DFT results

compound, symmetry, case, theory, result
Ni3Pt3Mn2, "P4mm, tetragonal", +1% uniaxial strain along [100], GGA-PBEsol, "density of states within about 0.2 eV of the Fermi level 1.010 states/eV per atom; spin polarisation near the Fermi level 17.18 %; largest spin moment on one atom 3.421 μB; energy relative to the unstrained cell 0.766 meV/atom; uniaxial stress, positive in tension 1.810 GPa"
AlSc3, "P63/mmc, hexagonal", -, r²SCAN, density of states within about 0.2 eV of the Fermi level 1.450 states/eV per atom
HgPtSeTe, "P4/mmm, tetragonal", -, GGA-PBEsol, density of states within about 0.2 eV of the Fermi level 0.498 states/eV per atom; mean Fermi velocity 9.017 10⁵ m/s
SnHgK2Cl6, "P4/mmm, tetragonal", -, MS2, density of states within about 0.2 eV of the Fermi level 0.077 states/eV per atom